First-principles data

We ran rev-vdW-DF2 on the band of the symmetric Si-O stretch of OH bonded to Si (mixed with the bend of OH bonded to Si; motion of the slab's own bonds; one mode per cell) on amorphous SiO2 surface with 2.1 trimethylsiloxy and 2.1 OH groups per nm² (1.5 nm² supercell) (remark: one small patch, and a learned potential made the glass) and found that its mean length of the stretching bonds is 1.630 Å. We ran r2SCAN+rVV10 on the band of the Si-H stretch of SiH bonded to three Si (the higher in wavenumber of 2 such; 3 modes per cell) at the reacting site after the step Si-H* + SiMe3(NMe2) → Si-SiMe3* + HNMe2 on Si(111):H with one H on every atop site (1.2 nm² supercell) (remark: the product may have lower forms) and found that its mean length of the stretching bonds is 1.491 Å and its Cartesian force constant between the bond's two atoms (along the bond) is 16.1 eV/Å².